Calculations on polar orthorhombic Hf0.5Zr0.5O2 (space group 29) with cation-site Sc at 6.25% and compensating O vacancies on 1.56% of the O sublattice (clamped to the polar phase's (001) plane at -1% biaxial strain, in its own lowest orientation, one quasi-random Hf15Zr15Sc2O63 cell) with HSE06 on r2SCAN+rVV10 geometries (remark: not checked against measurements) yield a HOMO energy relative to the polar Pca2_1 film, anion-aligned of 0.00 eV and a conduction-band offset relative to the polar Pca21 film (anion-aligned) of 0.00 eV.

With HSE06-D3(BJ)//r2SCAN+rVV10, we obtain for the reaction O-H* + O-Hf(NEtMe)3* → (O)2Hf(NEtMe)2* + HNEtMe (later ligand exchange; following O-H* + Hf(NEtMe)4 → O-Hf(NEtMe)3* + HNEtMe; the grafted Hf is bonded to one O of the surface) on silicon (100)-(2×1) surface passivated with one OH and one H per dimer, OH groups in a line on one side of the dimer row (1.18 nm² cell) (remark: not checked against measurements) a reaction energy to infinitely separated products (best site among those sampled) of -0.15 eV.

Calculations on one impact of a neutral 14.3 eV Xe atom on adsorbate-free Pt(111) (incident at 45° from the normal, on a line that passes 0.89 Å from Pt at the top and 1.11 Å from Pt at the top, slab at 0 K, at the moment of the greatest force on the projectile) with r²SCAN (remark: not checked against measurements; one trajectory, not a mean) yield a potential energy with respect to the substrate at rest and the projectile at infinite separation of 6.78 eV.

Calculations on TaCl5 adsorbed on fluorinated wurtzite ZnO(10-10), with 11.9 F per nm² (coverage 0.75 per nm², reacted: split into TaCl4 (on F, O and Zn) and Cl (on Zn), 1 Ta-Cl bond opened) with r2SCAN+rVV10 (remark: not checked against measurements; the surface is metastable, as it has a lower form; other products may be lower) yield an adsorption energy with surface reaction, referenced to the gas-phase molecule (exothermic negative) of -2.68 eV.

Calculations on the elementary step N(CH3)2* + N2H4* → HN(CH3)2* + NH2NH* on N/Ti-terminated TiN(100) with optB88-vdW//rev-vdW-DF2 (remark: not checked against measurements) yield a ΔE_rxn (species adsorbed separately) of -0.27 eV.

Calculations on rock-salt AlN doped with 8.33 at.% Cr (cation basis) (stress-free, one quasi-random Al44Cr4N48 cell) with HSE06 on r2SCAN+rVV10 geometries (remark: this method missed its lab check; an electronic state is unsure) yield a calculated band gap (counting any defect levels) of 3.91 eV.

Calculations on the reaction SiH3(NiPr2) → SiH2(NiPr2)* + H* (SiH3(NiPr2) = (diisopropylamino)silane) at a full inhibitor layer of butanethiol (bound by BuSH → C4H9S* + ½ H2; 6.1 per nm²) on bare Cu(111) (1.48 nm² cell, gas at 10 Pa) with transition-state theory on rev-vdW-DF2//r2SCAN+rVV10 (remark: not checked against measurements; a surface atom is drawn up, over an unknown barrier; from a constrained structure, not a true saddle; with estimated vibrations) yield an Arrhenius activation energy of the reaction from the adsorbed state at 250 °C of 3.35 eV, a log10 k_fwd (k_fwd in s⁻¹, adsorbed reactant) at 250 °C of -19.9 and a log10 of the reaction probability at 250 °C of -35.3.

With LAK ΔSCF on r2SCAN geometries, we obtain for an In atom (with a share of the trapped electrons; neighbours O at 2.06, 2.06, 2.12 and 2.23 Å; nearest metal Zn at 2.82 Å; 1.92 Å from the defect) at an O vacancy (charge 0; the missing O was bonded to 1 In and 3 Zn; nearest metals Zn at 1.5 Å, Zn at 1.7 Å, In at 1.9 Å, Zn at 2.5 Å and Zn at 3.6 Å) in a-In–Ga–Zn–O with cation ratio In:Ga:Zn = 1:1:4 (remark: not checked against measurements; a learned potential made the glass) an EB(In 3d) − ⟨EB(In 3d, defect-free film)⟩ of -0.43 eV.

With r²SCAN, we obtain for W substituting for Al at the Σ3 (112)[1-10] symmetric tilt grain boundary in RuAl with the CsCl structure (substituting for Al 1.4 Å from the boundary plane, one solute atom per 0.87 nm²) (remark: not checked against measurements; the host has moments that may be an artifact) a segregation energy relative to a substitutional site in bulk RuAl (negative = favorable segregation) of 0.38 eV.

Calculations on COOH* → CO2* + H* on the Si-terminated NiSi2(111) surface with optB88-vdW//rev-vdW-DF2 (remark: the same calculation in rev-vdW-DF2 missed its lab check) yield a forward barrier Ea,fwd, referenced to the adsorbed reactant of 0.87 eV.

With r2SCAN+rVV10, we obtain for a free-standing (112) slab of tetragonal (P42/nmc) Hf0.5Zr0.5O2 with 8 cation layers (indexed on a 3.6 × 3.6 × 5.2 Å cell, Hf and Zr in alternate planes, with 1 HF taken up on each face per 37 Å² cell) (remark: not checked against measurements; it may have no barrier to the lower form; sensitive to the arrangement of H; only metastable) a mean nearest-neighbor cation–anion distance in cation layer 7 from the face with higher E_vac of 2.108 Å and a mean nearest-neighbor cation–anion distance in cation layer 8 from the face with higher E_vac of 2.074 Å.

With r2SCAN+rVV10, we obtain for polar orthorhombic Hf0.5Zr0.5O2 (space group 29) with cation-site Zn at 6.25% and compensating O vacancies on 3.12% of the O sublattice (stress-free, one quasi-random Hf15Zr15Zn2O62 cell, uniform polarization reversal through the tetragonal structure) a cell volume per cation at the saddle point of 33.28 Å³ and a calculated band gap (at the transition state) of 4.25 eV.